DFT results

Task: estimate the vdW-DF-cx result for a neutral Al vacancy (11-fold site) in HfCoAl5 (P4/mmm) (28-atom cell).
Answer: density of states within about 0.4 eV of the Fermi level 0.354 states/eV per atom